Computed values

Calculations on interstitial H near the interface of Si3N4 on the polar faces of Al0.25Ga0.75N (1.7 Å into the amorphous Si3N4 from interface 1, the metal face, (0001), of Al0.25Ga0.75N against Si3N4, bonded to 1 N at charge +1, bonded to 1 Ga at charge -1, Fermi level at the VBM of Al0.25Ga0.75N, against H2 molecules) with r2SCAN (remark: one site in one model; the H stays a proton, with its electrons on the stack's own atoms; not checked against measurements) yield a formation energy of the 0 charge state of 0.75 eV. With LAK on r2SCAN geometries, we obtain for a Zn atom (bonded to 5 O at 1.93 to 2.22 Å) in glassy InGaZnO4 (defect-free, melt-quenched sample 8) (remark: such values missed their lab check; a learned potential made the glass) a C_Q (e²qQ/h) of ⁶⁷Zn of -25.0 MHz. With HSE06 on r2SCAN geometries, we obtain for a Zn atom (neighbours O at 1.91, 1.91 and 2.06 Å; H at 1.64 Å; nearest metal Ga at 3.01 Å; 1.64 Å from the defect) at an O vacancy holding one H (charge -1; as H on metal; the missing O was bonded to 3 In and 1 Zn; nearest metals Ga at 1.7 Å, In at 1.7 Å, In at 2.5 Å, In at 2.9 Å and Zn at 3.2 Å) in a-In–Ga–Zn–O with cation ratio In:Ga:Zn = 4:1:1 (remark: such values missed their lab check; a learned potential made the glass; metals trap two of the electrons, and in HSE06 such forms are almost never as stable as charge +1; the sign means little, as η is near 1) a C_Q (e²qQ/h) of ⁶⁷Zn of -19.0 MHz and an EFG asymmetry parameter η of 0.94. Calculations on an adsorbed silver cluster of 2 atoms on single-layer WS2 (not reacted with the substrate) with HSE06+D3(BJ)//r2SCAN+rVV10 (remark: the same calculation in r2SCAN+rVV10 missed its lab check) yield an energy of the heaped or upright form less the flat-lying form of 0.08 eV. With r2SCAN-D4/SMD//B3LYP-D4, we obtain for water-induced Si–O bond rupture in the HSQ model compound SiH(OSiH3)2–OSiH3 in aqueous media (associative reaction in pure water with 3 more waters included explicitly) (remark: this method missed its lab check) a Gibbs free energy of the reactant complex relative to the separated reactants at 25 °C of 24.6 kJ mol⁻¹, a free energy of the Si–O bond-forming transition state TS1 relative to the isolated reactants at 25 °C of 56.6 kJ mol⁻¹, a relative free energy ΔG of the adduct IM1 at 25 °C (separated reactants taken as zero) of 54.1 kJ mol⁻¹, a Gibbs free energy of the second intermediate (adduct) relative to the separated reactants at 25 °C of 72.0 kJ mol⁻¹ and a Gibbs free energy of the product complex relative to the separated reactants at 25 °C of 26.4 kJ mol⁻¹. With rev-vdW-DF2 on r2SCAN+rVV10 geometries, we obtain for Zn adatom on free-standing graphene with a tetravacancy (one C and its three nearest neighbours removed) (remark: not checked against measurements; a lower path may be missing) a cross-layer diffusion barrier starting at the landing site of 1.34 eV. Calculations on a Zn atom (bonded to 5 O; 3.58 Å from the defect) at interstitial H (charge -1; as H on metal; nearest metals Zn at 1.6 Å, Zn at 1.7 Å, Ga at 2.8 Å, Zn at 3.3 Å and Ga at 3.3 Å) in a-In–Ga–Zn–O with cation ratio In:Ga:Zn = 2:1:2 with HSE06 on r2SCAN geometries (remark: such values missed their lab check; a learned potential made the glass; usually not the lowest form at this charge) yield a C_Q (e²qQ/h) of ⁶⁷Zn of -23.1 MHz. Calculations on a shorted capacitor of tetragonal (P4mm) PbTiO3 (001) between MoO2-ended SrMoO3(001) electrodes (17 cation planes thick, ending in PbO, cubic perovskite SrMoO3 strained to fit the film, abrupt single-domain model) with r2SCAN+rVV10 (remark: this method missed its lab check; sensitive to the k-mesh; carriers spilled into the film in r2SCAN+rVV10, so barriers and fields reflect a pinned band edge, not the interface; includes any change in the interface's bonding) yield an electron barrier with polarization pointing away from the electrode minus that with it pointing toward the electrode of 0.89 eV, a Φn(P away from electrode) − Φn(P toward electrode), scaled to a thick film of 1.19 eV and a screening length λ_eff of 0.057 angstrom. Calculations on heavily doped Ge (Fd-3m) with As substituting for 0.781% of the host atoms (3.4×10²⁰ cm⁻³) (periodic dopants in charge state q = 0, undoped lattice parameters from r2SCAN, w/o SOC, CB edge taken as Ec(L)) with HSE06 on r2SCAN geometries (remark: not checked against measurements) yield an electron Fermi energy (EF − Ec) from the unperturbed host band structure at the same carrier concentration of 0.293 eV and an electronic density of states at EF from the undoped band structure, rigidly filled with the same number of conduction electrons of 2e+21 per eV per cm³. With r2SCAN on HSE06 geometries, we obtain for Si on Zr's site in monoclinic ZrO2 (space group P21/c) (charge +1, spin 1/2, about C1 symmetry, nucleus: O with 3 Zr at 2.07 to 2.18 Å and 1 O at 2.38 Å, 2.38 Å from the atom with the most spin) an e²qQ/h for ¹⁷O of -2.57 MHz and a Voronoi spin population of the atom of 0.183 electrons. With r2SCAN+rVV10, we obtain for Ti-site-substituted TiO2 of α-PbO2 type containing 2 Te per 8-formula-unit cell (one quasi-random cell, stress-free, space group Pc) (remark: not checked against measurements; the α-PbO2-type cell's phonons weren't tested) an average Ti bond length of 1.929 angstrom, an effective number of neighbours coordinating titanium of 5, an average Te bond length of 2.047 angstrom and an effective number of neighbours coordinating tellurium of 4.7. Calculations on an isolated neutral B–As atom pair (lowest state found, E(AB) − E(A) − E(B)) with scalar-relativistic PBE0 (remark: not checked against measurements) yield an energy relative to the separated atoms at R = 1.4 Å of 1.101 eV, an energy relative to the separated atoms at R = 1.5 Å of -0.828 eV and an energy relative to the separated atoms at R = 1.6 Å of -2.066 eV. With B3LYP-D4/C-PCM, we obtain for the intermediate in the aqueous oxidation of the Si-As bond of Si(OH)3-AsH2 (a cluster model of arsenic-doped silicon) by HO2⁻ (3 further explicit waters, etchant at 1 mol/L, multistep oxidation; at this point: adduct) a Si–As distance to the leaving group of 2.416 angstrom. Calculations on AlEt2Cl adsorbed on hydroxylated α-Al2O3(0001), with 15.3 bridging OH per nm² (coverage 0.73 per nm², intact) with r2SCAN+rVV10 yield a shortest adsorbate–surface Al–O distance of 1.90 angstrom, a min. d(H···Cl), H-bond with surface O-H as the donor of 2.15 angstrom, a largest Al-Cl bond length change upon adsorption of 0.110 angstrom and a largest Al-C bond length change upon adsorption of 0.039 angstrom. With HSE06, we obtain for the N_Si-B_Si associate in c-Si (global-minimum configuration found for each charge state) a trace of the relaxation volume tensor for q = -1, EF at the VBM of -31.2 Å³, a relaxation volume at charge -1, Fermi level at the bottom of the conduction band of -28.3 Å³, a strain derivative of the defect formation energy, dE_f/dε, for biaxial tension in the (001) plane, q = -1, EF at the VBM of 240 meV/%, a dE_f/dε for uniaxial stress ∥ [110] (ε > 0 in tension, q = -1, EF = E_VBM, min. over orientations) of 34 meV/% and a strain coefficient of the formation energy (tension positive) for uniaxial loading along [110] with free lateral relaxation, most positive over orientations, charge -1, Fermi level at EV of 190 meV/%. Calculations on a single Mo vacancy at the bcc-Mo(111) surface (bulk-terminated surface) with RPBE (remark: the same calculation in r2SCAN missed its lab check on pure metals' adatoms; this ideal face wouldn't be stable in equilibrium) yield a migration barrier of 1.40 eV and an activation energy of diffusion, formation plus migration of 1.99 eV. Calculations on gaseous GeF3Cl (name: chlorotrifluorogermane) with PBE0-D3(BJ)//ωB97X-D3(BJ) (remark: not checked against measurements) yield an IE_ad of 12.60 eV, an EA_v of 0.35 eV, an adiabatic electron affinity EA_ad of 1.74 eV and a vertical detachment energy of the anion of 3.73 eV. Calculations on Si2H6* → 2 SiH3* on the Ru/Si-terminated (110) surface of CsCl-type RuSi with optB88-vdW//rev-vdW-DF2 (remark: the same calculation in rev-vdW-DF2 missed its lab check; an adsorbate has partly split; it probably has a faster way to split) yield a forward barrier Ea,fwd, referenced to the adsorbed reactant of 0.85 eV. Calculations on 2H-stacked WSe2 (P63/mmc) in which vanadium substitutes for 3.12% of the tungsten atoms (impurity density 5.0×10²⁰ cm⁻³) (bulk layered material, neutral dopants in a periodic supercell, r2SCAN+rVV10 lattice constants of the pristine host) with r2SCAN on r2SCAN+rVV10 geometries (remark: the same calculation in HSE06 missed its lab check) yield a SOC-induced change in optical effective mass (undoped host, rigid bands, same hole concentration) of -17 %. Calculations on F_i in ZB InP (net charge -1 per defect, number density 1 x 10^20/cm^3, scattering by free charge carriers excluded) with PBEsol (partly with r2SCAN force constants) + T-matrix and Boltzmann transport (remark: the same calculation in r2SCAN missed its lab check on dopants that give free carriers; the defect's scattering is probably a little low) yield a phonon thermal conductivity at 300 K with mean free paths limited to 20 nm by boundary scattering of 3.95 W m⁻¹ K⁻¹, a phonon thermal conductivity at 300 K with mean free paths limited to 100 nm by boundary scattering of 9.01 W m⁻¹ K⁻¹ and a phonon thermal conductivity at 300 K with mean free paths limited to 1000 nm by boundary scattering of 18.7 W m⁻¹ K⁻¹. Calculations on trichloro(cyclopentadienyl)hafnium adsorbed on a full inhibitor layer of acetylacetone (enol) (bound by Hacac → C5H7O2* + ½ H2; 2.5 per nm²) on bare (0001) face of ruthenium (1.57 nm² slab cell, gas phase at 10 Pa) with transition-state theory on optB88-vdW//r2SCAN+rVV10 (remark: not checked against measurements; with estimated vibrations) yield a log10(equilibrium coverage) of the molecularly adsorbed species at 250 °C, as a fraction of sites and with reactions neglected of -6.5. With rev-vdW-DF2, we obtain for SiH4 adsorbed on Ni/Si-terminated NiSi(111) precovered with 2.6 Si per nm² (1.16 nm² cell) an intra-adsorbate Si–H bond length of 1.49 angstrom. Calculations on the gas-phase dissociation aniline⁺ → C6H6N (SMILES [NH]c1ccccc1) + H⁺ with ωB97M-V//ωB97X-D3(BJ) (remark: not checked against measurements) yield an E_diss at 0 K of 9.77 eV. With r2SCAN on r2SCAN+rVV10 geometries, we obtain for an isolated slab with 7 metal-atom layers built from bulk ferroelectric Pca21 HfO2 in the (100) orientation (polar axis along c, clean surfaces) (remark: not checked against measurements) a surface energy (mean of both faces) of 1.70 J m⁻², an energy with respect to the bulk monoclinic (P21/c) phase of 445.6 meV per cation, an E_rel of the parent crystal (reference: bulk monoclinic P21/c) of 61.7 meV per cation and a vacuum-level difference ΔE_vac between the two sides (absolute value) of 0.01 eV. Calculations on an In atom (bonded to 5 O; 3.88 Å from the defect) at an O vacancy (charge +2; the missing O was bonded to 1 In and 2 Ga; nearest metals Ga at 1.8 Å, Ga at 2.2 Å, In at 2.7 Å, Ga at 3.5 Å and Ga at 3.5 Å) in amorphous In-Ga oxide (In:Ga = 1:2) with r2SCAN (remark: not checked against measurements; a learned potential made the glass; includes a lasting rearrangement of the glass; without the cell's charged background, about 0.2 eV higher per unit of positive charge; with the core hole its sign may differ) yield an In 1s XPS binding energy shift (initial-state approximation) referenced to the mean of all In sites in the defect-free film of -0.24 eV and an initial-state In 1s core-level binding energy shift relative to the same atom in the defect-free structure of 0.18 eV. With PBEsol, we obtain for antipolar orthorhombic ZrO2 (space group Pbca) with substitutional germanium at 3.12% of cation sites and charge-uncompensated vacancies at 1.56% of O sites (stress-free, Zr31GeO63 SQS supercell, one configuration) (remark: not checked against measurements) a pseudocubic short-axis length of 5.018 angstrom, a median of the three pseudocubic lattice parameters of 5.086 angstrom and a longest pseudocubic lattice parameter of 5.255 angstrom. Calculations on a Ga atom (bonded to 4 O; 3.02 Å from the defect) at interstitial H (charge -1; as a hydroxyl; nearest metals Ga at 2.4 Å, Zn at 2.4 Å, Ga at 2.7 Å, Ga at 2.9 Å and Ga at 2.9 Å) in amorphous ternary oxide containing gallium and zinc in a mole ratio of 2 to 1 with LAK on r2SCAN geometries (remark: such values missed their lab check; a learned potential made the glass; metals trap two of the electrons, and in HSE06 such forms are almost never as stable as charge +1; includes a lasting rearrangement of the glass) yield a NQCC C_Q for Ga-71 of 10.6 MHz. Calculations on Cu_W in WSi2 (space group I4/mmm, No. 139) with r2SCAN (remark: not checked against measurements; may not be converged with the cell's size) yield an E_sol(Cu), μ_Cu = E_bulk(Cu), μ_W = E_bulk(W) of 3.11 eV. Calculations on the gas-phase dissociation SnCl2(PMe3)⁻ → SnCl(PMe3)⁻ (as loosely held pieces) + Cl with ωB97M-V//ωB97X-D3(BJ) (remark: not checked against measurements; a ground state's spin is unsure) yield an E_diss at 0 K of 4.16 eV. With RPBE//r2SCAN+rVV10, we obtain for the removal of one surface atom as Ta(g) on bare cubic TaN(100) (cell area 0.77 nm²) (remark: not checked against measurements; an upper bound) an E_removal (easiest site found, any ligands from the surface) of 7.91 eV. Calculations on the etch step (*NH)(*O)SiF2 + HF(g) + HF(g) → (*O)SiF3···*NH2 + HF(g) (HF adding across the Si-N back bond, with a second HF as the proton's relay; once the site has reacted with 1 HF) on amorphous Si2N2O terminated with 1.7 NH2, 3.4 OH and 3.4 NH groups per nm² (reaction at the Si initially bound to F, F, O and N at 1.58, 1.60, 1.62 and 1.68 Å, respectively, 1.18 nm² slab cell) with transition-state theory on RPBE//r2SCAN+rVV10 (remark: r2SCAN+rVV10 missed its lab check on barriers; a higher saddle may lie on the way; its edge-sharing tetrahedra may be unusually reactive; one patch of a glass that a learned potential made; one site of one small amorphous model; the surface is metastable, as it has a lower form) yield a log₁₀[k(25 °C)/s⁻¹] for reaction from the adsorbed complex of -6.0, a log₁₀[k(250 °C)/s⁻¹] for reaction from the adsorbed complex of 1.5 and a log₁₀[k(600 °C)/s⁻¹] for reaction from the adsorbed complex of 5.4. Calculations on an O atom (bonded to 2 Al at 1.79 to 1.80 Å, 1 Zn at 2.02 Å and 1 In at 2.41 Å; 3.2 Å from the defect's centre; 0.7 Å into the amorphous In3GaZn2O8 from the interface) at an O vacancy with added NH (charge +3; spin moment 1 μB; 1.0 Å into the amorphous In3GaZn2O8 from the interface) in a stack of amorphous Al2O3 on an amorphous In3GaZn2O8 substrate with PBEsol ΔSCF on HSE06 geometries (remark: atoms' shifts narrowly missed their lab check; one small model of the interface; the mean of any spin-split line; includes a wider rearrangement of the stack; atoms move off their sites) yield an O 1s XPS peak shift toward higher binding energy from the average position inside the amorphous In3GaZn2O8 before the defect is introduced of 1.73 eV.